MACE-MPA-0 (machine-learned potential) predicts that Sb substituting for Sn in Si4Ge3Sn [C2] (1 in 6) has a substitutional energy of 0.2 eV. rev-vdW-DF2 gives the (110) surface of Ta2MoMn [P4/mmm] (11.0 Å film) a density of electronic states g(E) within roughly 0.2 eV on either side of the Fermi level of 0.924 states/eV per atom. DD-RSH-CAM gives O₃SiZn ilmenite a calculated maximum bandgap in the neighbourhood of the Fermi energy of 7.857 eV and a calculated occupied-unoccupied gap of 7.857 eV. PBEsol predicts that the (100) Fe₂NiPt surface [I-4m2] (7.3 Å film) has a density of electronic states g(E) within roughly 0.2 eV on either side of the Fermi level of 0.979 states/eV per atom, an electron spin polarization in an energy window around E_F of -58.79 % and a largest local magnetic moment (spin contribution) of 3.028 Bohr magnetons. r2SCAN gives the (110) Ag₃BaY₂ surface [P4/mmm] (5.2 Å film) (remark: doubtful) a density of electronic states g(E) within roughly 0.2 eV on either side of the Fermi level of 1.023 states/eV per atom. WC predicts that the (110) Ag₃Cu surface [P4/mmm] (8.0 Å film) has a γ_surf of 1.4 J m-2. HISS predicts that a Hf-for-In substitution (site 2 of 2) in Ga₅In₂P₇ [Cm] (1 in 4) (remark: doubtful) has a total spin moment m_s of the cell of 0.500 Bohr magnetons and a largest local magnetic moment (spin contribution) of 0.145 Bohr magnetons. HSE06 predicts that a neutral Y-site vacancy in a sheet of SiTe₃Y (40-atom cell) has a calculated maximum bandgap in the neighbourhood of the Fermi energy of 1.151 eV, a total spin moment m_s of the cell of 3 Bohr magnetons and a largest local magnetic moment (spin contribution) of 0.246 Bohr magnetons.